Relaxed structures from a DFT study of a neutral S atom on Si's site in clean Si(001)-2×1, with its top two layers of Ge

They can include metastable forms and reference structures, such as a clean host or a free molecule. Learned potentials proposed many of the starting structures, and made any amorphous part.

A slab (Ge32H32SSi191), relaxed in r2SCAN+rVV10 with the first 64 atoms held:
256
Lattice="15.3748 0 0 0 15.3748 0 0 0 32.5" pbc="T T F"
H 1.133 1.922 6
H 2.711 1.922 6
H 4.977 1.922 6
H 6.554 1.922 6
H 8.82 1.922 6
H 10.398 1.922 6
H 12.664 1.922 6
H 14.242 1.922 6
H 1.133 5.766 6
H 2.711 5.766 6
H 4.977 5.766 6
H 6.554 5.766 6
H 8.82 5.766 6
H 10.398 5.766 6
H 12.664 5.766 6
H 14.242 5.766 6
H 1.133 9.609 6
H 2.711 9.609 6
H 4.977 9.609 6
H 6.554 9.609 6
H 8.82 9.609 6
H 10.398 9.609 6
H 12.664 9.609 6
H 14.242 9.609 6
H 1.133 13.453 6
H 2.711 13.453 6
H 4.977 13.453 6
H 6.554 13.453 6
H 8.82 13.453 6
H 10.398 13.453 6
H 12.664 13.453 6
H 14.242 13.453 6
Si 0 1.922 6.968
Si 3.844 1.922 6.968
Si 7.687 1.922 6.968
Si 11.531 1.922 6.968
Si 0 5.766 6.968
Si 3.844 5.766 6.968
Si 7.687 5.766 6.968
Si 11.531 5.766 6.968
Si 0 9.609 6.968
Si 3.844 9.609 6.968
Si 7.687 9.609 6.968
Si 11.531 9.609 6.968
Si 0 13.453 6.968
Si 3.844 13.453 6.968
Si 7.687 13.453 6.968
Si 11.531 13.453 6.968
Si 0 0 8.327
Si 3.844 0 8.327
Si 7.687 0 8.327
Si 11.531 0 8.327
Si 0 3.844 8.327
Si 3.844 3.844 8.327
Si 7.687 3.844 8.327
Si 11.531 3.844 8.327
Si 0 7.687 8.327
Si 3.844 7.687 8.327
Si 7.687 7.687 8.327
Si 11.531 7.687 8.327
Si 0 11.531 8.327
Si 3.844 11.531 8.327
Si 7.687 11.531 8.327
Si 11.531 11.531 8.327
Si 5.765 -0.001 9.686
Si 9.609 -0.001 9.682
Si 13.454 -0.001 9.686
Si 1.922 3.844 9.684
Si 5.765 3.843 9.687
Si 9.609 3.843 9.682
Si 13.453 3.843 9.687
Si 1.922 7.69 9.681
Si 5.766 7.689 9.686
Si 9.609 7.689 9.681
Si 13.453 7.689 9.686
Si 1.922 11.531 9.682
Si 5.765 11.531 9.686
Si 9.609 11.532 9.681
Si 13.453 11.531 9.686
Si 1.922 15.372 9.685
Si 1.922 1.92 11.04
Si 5.763 1.92 11.047
Si 9.609 1.92 11.038
Si 13.455 1.92 11.047
Si 1.922 5.77 11.037
Si 5.764 5.768 11.045
Si 9.609 5.767 11.035
Si 13.454 5.768 11.044
Si 1.922 9.611 11.04
Si 5.765 9.61 11.047
Si 9.609 9.61 11.037
Si 13.454 9.61 11.047
Si 1.922 13.448 11.043
Si 5.764 13.452 11.047
Si 9.609 13.452 11.039
Si 13.454 13.452 11.047
Si 0.005 1.919 12.405
Si 3.838 1.919 12.405
Si 7.691 1.917 12.399
Si 11.527 1.917 12.399
Si 0.005 5.771 12.399
Si 3.838 5.773 12.4
Si 7.692 5.767 12.397
Si 11.526 5.768 12.397
Si 0.004 9.611 12.403
Si 3.839 9.612 12.404
Si 7.692 9.611 12.399
Si 11.526 9.612 12.4
Si 0.003 13.447 12.406
Si 3.841 13.448 12.406
Si 7.691 13.452 12.401
Si 11.527 13.453 12.401
Si 7.694 3.843 13.749
Si 11.528 3.844 13.75
Si 0.012 3.849 13.753
Si 3.834 3.85 13.753
Si 0.005 7.692 13.764
Si 3.833 7.693 13.765
Si 7.691 7.689 13.756
Si 11.522 7.69 13.757
Si 0.005 11.526 13.771
Si 3.843 11.528 13.771
Si 7.697 11.531 13.761
Si 11.527 11.531 13.761
Si 0.008 15.369 13.764
Si 3.833 15.369 13.765
Si 7.693 15.371 13.761
Si 11.523 15.372 13.762
Si 1.923 3.849 15.132
Si 5.765 3.849 15.09
Si 9.612 3.834 15.116
Si 13.458 3.849 15.092
Si 1.918 7.692 15.141
Si 5.767 7.696 15.106
Si 9.605 7.69 15.128
Si 13.446 7.694 15.105
Si 1.924 11.532 15.14
Si 5.777 11.529 15.118
Si 9.612 11.54 15.133
Si 13.447 11.525 15.118
Si 1.92 15.369 15.144
Si 5.763 15.369 15.105
Si 9.607 15.369 15.137
Si 13.453 15.367 15.104
Si 5.754 1.929 16.436
Si 13.466 1.926 16.436
Si 5.756 5.77 16.446
Si 13.458 5.771 16.448
Si 1.922 1.927 16.494
Si 9.61 1.922 16.491
Si 1.919 5.768 16.503
Si 9.606 5.757 16.475
Si 1.92 9.613 16.507
Si 5.776 9.606 16.479
Si 9.608 9.615 16.491
Si 13.442 9.601 16.48
Si 1.923 13.445 16.516
Si 13.45 13.449 16.467
Si 5.774 13.451 16.469
Si 9.612 13.451 16.513
Si 3.866 1.93 17.829
Si 7.65 1.93 17.806
Si 11.57 1.919 17.806
Si 15.355 1.927 17.829
Si 7.666 5.733 17.814
Si 11.545 5.734 17.813
Si 3.867 5.767 17.836
Si 15.347 5.763 17.84
Si 3.867 9.614 17.844
Si 15.348 9.616 17.848
Si 3.875 13.448 17.849
Si 7.693 9.628 17.862
Si 11.523 9.62 17.862
Si 7.673 13.446 17.858
Si 11.554 13.444 17.855
Si 15.347 13.443 17.851
Si 3.89 0.009 19.187
Si 7.66 0.027 19.171
Si 11.6 0.017 19.178
Si 15.355 0.005 19.185
Si 3.872 3.848 19.196
Si 7.628 3.83 19.192
Si 11.561 3.824 19.18
Si 15.325 3.842 19.199
Si 3.906 7.69 19.19
Si 7.666 7.658 19.155
Si 11.559 7.654 19.165
Si 15.327 7.69 19.191
Si 3.881 11.526 19.216
Si 11.548 11.532 19.242
Si 15.314 11.525 19.226
Si 7.654 11.536 19.252
Si 9.631 0.148 20.418
Si 9.597 3.893 20.447
S 9.607 7.655 20.361
Si 1.935 0.003 20.472
Si 1.911 3.849 20.477
Si 1.931 7.684 20.48
Si 1.913 11.53 20.488
Si 9.603 11.66 20.544
Si 5.781 0.021 20.607
Si 13.483 0.009 20.622
Si 13.43 3.844 20.625
Si 5.748 3.857 20.638
Si 5.801 7.685 20.648
Si 13.439 7.685 20.652
Si 5.759 11.519 20.668
Si 13.424 11.521 20.674
Si 9.582 5.82 21.75
Si 9.648 13.645 21.743
Si 1.92 1.924 21.804
Si 9.613 2.008 21.824
Si 1.919 5.765 21.821
Si 1.924 9.605 21.814
Si 1.925 13.459 21.813
Si 5.761 1.926 22.004
Si 13.445 1.924 22.007
Si 5.794 5.773 22.03
Si 13.431 5.758 22.01
Si 5.75 13.481 21.986
Si 13.449 13.475 22.013
Si 5.805 9.594 22.055
Si 13.412 9.588 22.06
Si 9.618 10.282 22.422
Ge 7.769 13.467 23.241
Ge 3.784 1.795 23.345
Ge 0.053 2.054 23.343
Ge 7.734 2.089 23.343
Ge 7.802 5.932 23.309
Ge 11.419 5.986 23.275
Ge 0.055 9.72 23.344
Ge 0.053 13.316 23.35
Ge 11.45 13.627 23.3
Ge 11.482 1.803 23.377
Ge 0.04 5.629 23.35
Ge 3.8 5.911 23.353
Ge 3.794 9.455 23.354
Ge 3.792 13.598 23.356
Ge 7.727 9.264 23.481
Ge 11.509 9.272 23.517
Ge 10.497 3.887 24.061
Ge 8.707 0.074 24.218
Ge 2.872 3.855 24.182
Ge 0.969 7.674 24.206
Ge 2.886 11.525 24.175
Ge 0.971 15.372 24.187
Ge 10.866 11.499 24.341
Ge 8.438 11.447 24.443
Ge 8.176 3.999 24.862
Ge 3.336 0.012 25.04
Ge 0.504 3.84 25.033
Ge 0.516 11.518 25.023
Ge 11.074 0.001 25.059
Ge 8.278 7.552 25.128
Ge 3.343 7.681 25.058
Ge 10.908 7.541 25.161

A slab (Ge32H32SSi191), relaxed in r2SCAN+rVV10 with the first 64 atoms held:
256
Lattice="15.3748 0 0 0 15.3748 0 0 0 32.5" pbc="T T F"
H 1.133 1.922 6
H 2.711 1.922 6
H 4.977 1.922 6
H 6.554 1.922 6
H 8.82 1.922 6
H 10.398 1.922 6
H 12.664 1.922 6
H 14.242 1.922 6
H 1.133 5.766 6
H 2.711 5.766 6
H 4.977 5.766 6
H 6.554 5.766 6
H 8.82 5.766 6
H 10.398 5.766 6
H 12.664 5.766 6
H 14.242 5.766 6
H 1.133 9.609 6
H 2.711 9.609 6
H 4.977 9.609 6
H 6.554 9.609 6
H 8.82 9.609 6
H 10.398 9.609 6
H 12.664 9.609 6
H 14.242 9.609 6
H 1.133 13.453 6
H 2.711 13.453 6
H 4.977 13.453 6
H 6.554 13.453 6
H 8.82 13.453 6
H 10.398 13.453 6
H 12.664 13.453 6
H 14.242 13.453 6
Si 0 1.922 6.968
Si 3.844 1.922 6.968
Si 7.687 1.922 6.968
Si 11.531 1.922 6.968
Si 0 5.766 6.968
Si 3.844 5.766 6.968
Si 7.687 5.766 6.968
Si 11.531 5.766 6.968
Si 0 9.609 6.968
Si 3.844 9.609 6.968
Si 7.687 9.609 6.968
Si 11.531 9.609 6.968
Si 0 13.453 6.968
Si 3.844 13.453 6.968
Si 7.687 13.453 6.968
Si 11.531 13.453 6.968
Si 0 0 8.327
Si 3.844 0 8.327
Si 7.687 0 8.327
Si 11.531 0 8.327
Si 0 3.844 8.327
Si 3.844 3.844 8.327
Si 7.687 3.844 8.327
Si 11.531 3.844 8.327
Si 0 7.687 8.327
Si 3.844 7.687 8.327
Si 7.687 7.687 8.327
Si 11.531 7.687 8.327
Si 0 11.531 8.327
Si 3.844 11.531 8.327
Si 7.687 11.531 8.327
Si 11.531 11.531 8.327
Si 1.923 0.003 9.685
Si 5.765 0 9.687
Si 9.608 0 9.682
Si 1.922 3.844 9.684
Si 5.765 3.843 9.686
Si 9.608 3.843 9.681
Si 13.453 3.843 9.685
Si 1.923 7.687 9.684
Si 5.765 7.688 9.686
Si 9.608 7.688 9.681
Si 13.453 7.688 9.685
Si 1.924 11.528 9.686
Si 5.764 11.531 9.687
Si 9.608 11.531 9.682
Si 13.454 11.536 9.682
Si 13.454 15.371 9.683
Si 1.927 1.927 11.046
Si 5.764 1.923 11.048
Si 9.609 1.922 11.038
Si 13.459 1.916 11.037
Si 1.921 5.765 11.042
Si 5.763 5.765 11.046
Si 9.61 5.765 11.035
Si 13.452 5.765 11.045
Si 1.928 9.604 11.047
Si 5.764 9.609 11.047
Si 9.61 9.61 11.038
Si 13.461 9.616 11.036
Si 1.917 13.453 11.038
Si 5.76 13.453 11.048
Si 9.604 13.453 11.039
Si 13.448 13.453 11.049
Si 0.004 1.92 12.401
Si 3.846 1.929 12.416
Si 7.689 1.921 12.402
Si 11.534 1.911 12.386
Si 0.002 5.765 12.402
Si 3.84 5.765 12.406
Si 7.691 5.765 12.397
Si 11.525 5.766 12.398
Si 0.005 9.611 12.401
Si 3.847 9.601 12.416
Si 7.689 9.611 12.401
Si 11.536 9.622 12.384
Si 0 13.452 12.402
Si 3.832 13.453 12.402
Si 7.686 13.453 12.401
Si 11.518 13.454 12.404
Si 11.537 3.832 13.739
Si 11.537 7.701 13.736
Si 3.823 0 13.764
Si 7.684 0 13.761
Si 11.512 0.002 13.761
Si 15.371 0 13.76
Si 0.007 3.842 13.76
Si 7.699 3.847 13.759
Si 3.843 3.859 13.782
Si 0.005 7.688 13.758
Si 3.841 7.67 13.784
Si 7.696 7.684 13.756
Si 0 11.531 13.761
Si 3.826 11.531 13.762
Si 7.688 11.531 13.762
Si 11.517 11.531 13.76
Si 1.906 -0.001 15.138
Si 9.593 0.001 15.137
Si 13.441 -0.001 15.103
Si 1.918 3.841 15.142
Si 5.789 3.838 15.131
Si 9.626 3.819 15.106
Si 13.451 3.841 15.102
Si 1.914 7.689 15.141
Si 5.788 7.686 15.132
Si 9.624 7.718 15.098
Si 13.449 7.69 15.101
Si 1.912 11.531 15.138
Si 5.755 11.535 15.101
Si 9.6 11.533 15.137
Si 13.444 11.532 15.103
Si 5.752 15.369 15.102
Si 9.828 5.773 16.335
Si 13.469 5.766 16.446
Si 1.902 1.919 16.506
Si 5.738 1.91 16.464
Si 9.599 1.926 16.504
Si 13.44 1.921 16.454
Si 1.907 5.765 16.5
Si 5.681 5.761 16.495
Si 1.901 9.61 16.505
Si 5.736 9.617 16.459
Si 9.6 9.606 16.5
Si 13.44 9.61 16.454
Si 1.904 13.452 16.505
Si 5.744 13.452 16.459
Si 9.593 13.454 16.504
Si 13.438 13.454 16.455
Si 3.841 1.913 17.848
Si 7.642 1.941 17.826
Si 11.542 1.917 17.838
Si 15.33 1.924 17.843
Si 11.59 5.77 17.839
Si 15.349 5.763 17.844
Si 3.841 9.608 17.845
Si 7.639 9.586 17.818
Si 11.541 9.609 17.837
Si 15.33 9.613 17.842
Si 7.641 13.447 17.835
Si 3.846 13.454 17.842
Si 11.54 13.458 17.836
Si 15.332 13.451 17.84
Si 3.813 5.766 17.884
S 7.486 5.754 17.946
Si 7.637 0.006 19.201
Si 11.558 -0.001 19.205
Si 15.327 0 19.194
Si 3.82 3.829 19.211
Si 11.539 3.846 19.18
Si 15.298 3.844 19.206
Si 3.839 7.698 19.222
Si 7.582 7.701 19.247
Si 11.558 7.687 19.196
Si 15.318 7.688 19.192
Si 3.843 11.531 19.197
Si 7.613 11.514 19.207
Si 11.537 11.534 19.188
Si 15.305 11.533 19.206
Si 3.864 15.37 19.213
Si 7.561 3.816 19.273
Si 1.9 -0.001 20.491
Si 1.87 3.837 20.505
Si 9.581 3.884 20.465
Si 9.583 7.644 20.458
Si 1.88 7.69 20.503
Si 1.89 11.528 20.489
Si 9.579 11.531 20.472
Si 9.593 15.373 20.481
Si 13.451 0.001 20.633
Si 13.403 3.848 20.634
Si 13.445 7.688 20.636
Si 5.716 11.525 20.635
Si 13.408 11.533 20.631
Si 5.758 15.372 20.638
Si 5.666 3.846 20.677
Si 5.712 7.673 20.669
Si 1.881 1.914 21.832
Si 9.548 1.937 21.779
Si 1.884 5.765 21.827
Si 9.571 5.766 21.842
Si 1.88 9.613 21.829
Si 9.543 9.594 21.769
Si 9.579 13.449 21.818
Si 1.894 13.45 21.815
Si 5.726 1.907 22.031
Si 13.424 1.925 22.007
Si 13.421 5.767 22.016
Si 5.724 9.612 22.027
Si 13.418 9.612 22.007
Si 5.737 13.447 22.016
Si 13.428 13.454 22.011
Si 5.716 5.761 22.058
Ge 11.423 1.809 23.309
Ge 7.715 2.049 23.344
Ge 11.412 9.473 23.301
Ge 7.714 9.726 23.337
Ge 0.032 13.32 23.344
Ge 3.754 13.584 23.35
Ge 11.451 13.597 23.349
Ge 3.745 1.776 23.369
Ge 0.014 2.057 23.366
Ge 0.02 5.633 23.358
Ge 7.708 5.621 23.372
Ge 3.731 5.897 23.38
Ge 11.448 5.914 23.363
Ge 3.743 9.467 23.365
Ge 0.012 9.751 23.361
Ge 7.714 13.304 23.352
Ge 0.93 0 24.203
Ge 2.826 3.832 24.208
Ge 10.522 3.856 24.184
Ge 0.921 7.693 24.204
Ge 8.629 7.679 24.202
Ge 2.84 11.531 24.196
Ge 10.515 11.539 24.157
Ge 8.63 15.363 24.176
Ge 10.984 0.029 25.004
Ge 0.465 3.846 25.049
Ge 8.169 3.824 25.044
Ge 10.992 7.717 25.033
Ge 0.479 11.541 25.043
Ge 8.171 11.51 25.025
Ge 3.28 7.689 25.061
Ge 3.293 15.36 25.051

A slab (Ge32H32SSi191), relaxed in r2SCAN+rVV10 with the first 64 atoms held:
256
Lattice="15.3748 0 0 0 15.3748 0 0 0 32.5" pbc="T T F"
H 1.133 1.922 6
H 2.711 1.922 6
H 4.977 1.922 6
H 6.554 1.922 6
H 8.82 1.922 6
H 10.398 1.922 6
H 12.664 1.922 6
H 14.242 1.922 6
H 1.133 5.766 6
H 2.711 5.766 6
H 4.977 5.766 6
H 6.554 5.766 6
H 8.82 5.766 6
H 10.398 5.766 6
H 12.664 5.766 6
H 14.242 5.766 6
H 1.133 9.609 6
H 2.711 9.609 6
H 4.977 9.609 6
H 6.554 9.609 6
H 8.82 9.609 6
H 10.398 9.609 6
H 12.664 9.609 6
H 14.242 9.609 6
H 1.133 13.453 6
H 2.711 13.453 6
H 4.977 13.453 6
H 6.554 13.453 6
H 8.82 13.453 6
H 10.398 13.453 6
H 12.664 13.453 6
H 14.242 13.453 6
Si 0 1.922 6.968
Si 3.844 1.922 6.968
Si 7.687 1.922 6.968
Si 11.531 1.922 6.968
Si 0 5.766 6.968
Si 3.844 5.766 6.968
Si 7.687 5.766 6.968
Si 11.531 5.766 6.968
Si 0 9.609 6.968
Si 3.844 9.609 6.968
Si 7.687 9.609 6.968
Si 11.531 9.609 6.968
Si 0 13.453 6.968
Si 3.844 13.453 6.968
Si 7.687 13.453 6.968
Si 11.531 13.453 6.968
Si 0 0 8.327
Si 3.844 0 8.327
Si 7.687 0 8.327
Si 11.531 0 8.327
Si 0 3.844 8.327
Si 3.844 3.844 8.327
Si 7.687 3.844 8.327
Si 11.531 3.844 8.327
Si 0 7.687 8.327
Si 3.844 7.687 8.327
Si 7.687 7.687 8.327
Si 11.531 7.687 8.327
Si 0 11.531 8.327
Si 3.844 11.531 8.327
Si 7.687 11.531 8.327
Si 11.531 11.531 8.327
Si 1.923 0.002 9.684
Si 5.765 -0.001 9.686
Si 9.609 -0.001 9.681
Si 1.922 3.845 9.684
Si 5.766 3.844 9.686
Si 9.609 3.843 9.681
Si 13.453 3.844 9.687
Si 1.922 7.688 9.683
Si 5.765 7.689 9.686
Si 9.609 7.689 9.681
Si 13.453 7.688 9.687
Si 1.923 11.53 9.684
Si 5.765 11.532 9.686
Si 9.609 11.532 9.681
Si 13.453 11.531 9.687
Si 13.453 15.373 9.685
Si 1.925 1.926 11.043
Si 5.764 1.921 11.045
Si 9.611 1.92 11.035
Si 13.457 1.92 11.044
Si 1.922 5.767 11.041
Si 5.764 5.767 11.045
Si 9.61 5.766 11.035
Si 13.453 5.767 11.048
Si 1.924 9.606 11.043
Si 5.763 9.61 11.046
Si 9.609 9.61 11.037
Si 13.452 9.608 11.048
Si 1.919 13.454 11.038
Si 5.763 13.453 11.047
Si 9.608 13.453 11.038
Si 13.451 13.452 11.047
Si 0.006 1.923 12.402
Si 3.844 1.927 12.408
Si 7.692 1.915 12.394
Si 11.529 1.916 12.395
Si 0.004 5.768 12.404
Si 3.842 5.768 12.405
Si 7.692 5.766 12.396
Si 11.523 5.766 12.401
Si 0.004 9.61 12.402
Si 3.842 9.607 12.41
Si 7.69 9.615 12.397
Si 11.523 9.61 12.402
Si 0.003 13.454 12.402
Si 3.835 13.454 12.401
Si 7.69 13.453 12.399
Si 11.523 13.451 12.401
Si 7.695 3.839 13.745
Si 0.006 0.002 13.761
Si 3.831 0.001 13.76
Si 7.694 -0.001 13.76
Si 0.008 3.846 13.76
Si 11.53 3.841 13.752
Si 3.839 3.855 13.772
Si 0.008 7.689 13.763
Si 3.84 7.681 13.775
Si 7.695 7.691 13.752
Si 11.524 7.685 13.764
Si 0.002 11.532 13.759
Si 3.827 11.533 13.761
Si 7.688 11.532 13.76
Si 11.517 11.53 13.762
Si 11.524 15.373 13.759
Si 1.92 0.002 15.138
Si 13.451 0.001 15.103
Si 1.92 3.847 15.141
Si 5.786 3.834 15.11
Si 9.605 3.814 15.114
Si 13.451 3.844 15.103
Si 1.922 7.694 15.143
Si 5.785 7.704 15.116
Si 9.599 7.704 15.134
Si 13.452 7.694 15.107
Si 1.913 11.535 15.137
Si 5.757 11.538 15.1
Si 9.599 11.533 15.135
Si 13.447 11.534 15.102
Si 5.762 15.371 15.099
Si 9.609 15.367 15.133
Si 9.705 5.745 16.414
Si 5.708 5.766 16.434
Si 13.448 5.768 16.448
Si 1.912 1.925 16.504
Si 5.751 1.915 16.454
Si 9.61 1.913 16.5
Si 13.449 1.923 16.454
Si 1.923 5.77 16.501
Si 1.911 9.616 16.508
Si 5.752 9.625 16.462
Si 9.603 9.616 16.51
Si 13.448 9.616 16.458
Si 1.913 13.455 16.503
Si 5.755 13.455 16.457
Si 9.603 13.451 16.504
Si 13.449 13.454 16.454
Si 3.857 1.928 17.839
Si 7.654 1.922 17.816
Si 11.553 1.924 17.837
Si 15.341 1.92 17.842
S 7.634 5.765 17.828
Si 15.345 5.772 17.844
Si 3.856 9.623 17.845
Si 7.651 9.619 17.834
Si 11.551 9.619 17.841
Si 15.34 9.612 17.846
Si 3.857 13.456 17.839
Si 7.652 13.461 17.834
Si 11.551 13.451 17.834
Si 15.343 13.457 17.84
Si 3.86 5.771 17.866
Si 11.558 5.763 17.851
Si 3.856 0.007 19.19
Si 7.625 0.01 19.203
Si 11.551 -0.001 19.187
Si 15.317 0 19.205
Si 3.867 3.844 19.209
Si 7.644 3.794 19.227
Si 11.578 3.842 19.205
Si 15.335 3.846 19.191
Si 3.85 7.701 19.199
Si 11.553 7.693 19.189
Si 15.314 7.691 19.208
Si 3.876 11.542 19.211
Si 7.65 11.543 19.205
Si 11.572 11.538 19.208
Si 15.339 11.536 19.198
Si 7.602 7.779 19.281
Si 1.903 0.009 20.484
Si 9.591 0.008 20.468
Si 1.906 3.851 20.49
Si 9.612 3.886 20.47
Si 1.897 7.699 20.492
Si 9.6 7.674 20.478
Si 1.915 11.54 20.492
Si 9.609 11.546 20.482
Si 5.729 0.015 20.628
Si 13.421 -0.001 20.632
Si 13.466 3.846 20.64
Si 5.755 3.878 20.636
Si 13.421 7.687 20.638
Si 5.771 11.544 20.638
Si 13.464 11.534 20.64
Si 5.701 7.696 20.657
Si 1.893 1.929 21.82
Si 9.558 1.941 21.778
Si 1.901 5.775 21.815
Si 9.586 5.776 21.839
Si 1.897 9.621 21.827
Si 9.578 9.611 21.793
Si 1.898 13.464 21.816
Si 9.587 13.47 21.82
Si 5.751 1.939 22.003
Si 13.434 1.918 22.01
Si 5.738 5.782 22.037
Si 13.436 5.767 22.019
Si 5.744 9.626 22.022
Si 13.444 9.609 22.016
Si 5.742 13.472 22.016
Si 13.439 13.457 22.019
Ge 7.725 1.815 23.337
Ge 3.767 2.081 23.349
Ge 11.429 2.055 23.309
Ge 7.731 9.498 23.34
Ge 11.448 9.734 23.325
Ge 0.046 13.583 23.349
Ge 0.028 1.782 23.362
Ge 3.754 5.647 23.364
Ge 11.464 5.618 23.371
Ge 0.043 5.898 23.351
Ge 7.721 5.918 23.365
Ge 0.041 9.478 23.363
Ge 3.763 9.771 23.365
Ge 3.763 13.331 23.357
Ge 11.459 13.314 23.362
Ge 7.718 13.615 23.355
Ge 2.849 0.019 24.18
Ge 0.945 3.838 24.201
Ge 8.638 3.861 24.21
Ge 2.844 7.711 24.196
Ge 10.533 7.682 24.177
Ge 0.932 11.532 24.247
Ge 8.638 11.558 24.186
Ge 10.522 15.372 24.174
Ge 8.165 0.033 25.033
Ge 11.007 3.816 25.04
Ge 3.311 3.856 25.05
Ge 0.485 7.684 25.044
Ge 8.177 7.717 25.037
Ge 10.996 11.512 25.023
Ge 0.489 15.369 25.042
Ge 3.308 11.554 25.057
